Simulation summary

Q: What does r2SCAN+rVV10 give for the band of the Si-H stretch of SiH2 bonded to N and O (the lower in wavenumber of 2 such; one mode per cell) at the reacting site before the step O-SiH2(NHtBu)* + H2O → O-SiH2(OH)* + tBuNH2 (earlier: SiH2(NHtBu)2 binds at O-H and loses NHtBu as tBuNH2) on amorphous InGaZnO4 with 6.9 OH/nm² (simulation cell of 1.2 nm²) (remark: such values missed their lab check in r2SCAN+rVV10; one small patch, and a learned potential made the glass)?
A: The wave number (harmonic) is 2155 cm-1, the anharmonic frequency (Morse estimate) is 2077 cm-1 and the harmonic wavenumber with deuterium substituted for hydrogen is 1548 cm-1.

Q: What does rev-vdW-DF2 give for the band of the B-O stretch of OH bonded to B (mixed with the B-O stretch of O bonded to B and Si; one mode per cell) at the reacting site after the step B-O-H* + Hf(NMe2)4 → B-O-Hf(NMe2)3* + HNMe2 (earlier: BCl3 binds at O-H and loses Cl as HCl, then H2O replaces the grafted group's Cl with OH, releasing HCl (twice)) on α-cristobalite SiO2(101) surface with 4.9 single silanol groups per nm² (simulation cell of 1.6 nm²) (remark: such values missed their lab check in r2SCAN+rVV10; the product may have lower forms)?
A: The wave number (harmonic) is 1278 cm-1.